DFT results

formula; case; method; remark; result
beta-N4Si3; Rh_i center, charge +1, spin 1, about S6 symmetry, nucleus: Si with 4 N at 1.72 to 1.76 Å, 3.47 Å from the atom with the most spin, mean of 6 alike; PBEsol on HSE06 geometries; -; atomic spin population (Voronoi partitioning) 0.003 electrons
amorphous gallium zinc oxide with an atomic Ga:Zn ratio of 5:1; "O atom (bonded to 2 Ga and 1 Zn; 3.39 Å from the defect) at an O vacancy holding two H (charge 0; as two H on metals; the missing O was bonded to 3 Ga; nearest metals Ga at 1.9 Å, Ga at 2.1 Å, Ga at 2.6 Å, Ga at 3.0 Å and Ga at 3.4 Å)"; HSE06 on r²SCAN geometries; "such values missed their lab check; a learned potential made the glass"; C_Q (e²qQ/h) of ¹⁷O 4.78 MHz